First-principles data

| formula | case | theory | remark | result |
|---|---|---|---|---|
| hydrogen-covered AlN(000-1) | neutral Sc atom on Al's site, H on three top atoms in four, 1.00 nm² cell | HSE06-D3(BJ)//r²SCAN+rVV10 | r2SCAN+rVV10 missed its lab check | segregation energy from the sixth atomic layer to the second atomic layer (negative if favourable) 0.08 eV; segregation energy from the sixth atomic layer to the fourth atomic layer (negative if favourable) -0.20 eV |
| rutile-structured TiO2 with 2 scandium substituted for titanium and 1 missing oxygen atom per 8 formula units | lowest arrangement found, (110) film clamped to the lattice of MoO2, space group Cm, the ideal rutile cell's axes a ≤ b | PBEsol | not checked against measurements; for one orientation of the dopants; the film keeps a shear from its dopants' order | cell parameter a 5.022 Å; b 5.032 Å; lattice constant c 2.775 Å |